Computed values

Compound; Symmetry; Method; Theoretical smallest valence-to-conduction band separation at the same k-point [eV]
KReO2F4; P-421m; HSE; 5.09
RbSi2BO6; Cc; GGA-PBE; 4.90
tetragonal SrCaTiO₄; P4/nmm; HSE; 3.73
monoclinic Gd₂ONF; P2/m; r²SCAN; 2.37